Computed values

According to optB88-vdW, 3R-YCuO2 (ε_[11-20] = -1%, uniaxial) has a ΔE vs. the undeformed cell of 0.780 meV per atom and a uniaxial tensile stress (negative in compression) of -1.498 GPa.
According to DFT (PBEsol), Cs2MgH4 (cesium magnesium hydride) (space group #139) (ε_[100] = +0.8%, uniaxial) has a ΔE vs. the undeformed cell of 0.144 meV per atom and a uniaxial tensile stress (negative in compression) of 0.260 GPa.
At the DFT (PBEsol) level, Zn2SnSiN4 (space group #82) (+2% biaxial (001) strain at constant perpendicular cell length) shows a ΔE vs. the undeformed cell of 10.57 meV per atom and a mean in-plane stress (negative in compression) of 6.924 GPa.
According to DFT (PBEsol), monoclinic hafnium molybdate (space group #15) (+3% [100] uniaxial strain, lateral dimensions fixed) has a ΔE vs. the undeformed cell of 6.793 meV per atom and a uniaxial tensile stress (negative in compression) of 5.518 GPa.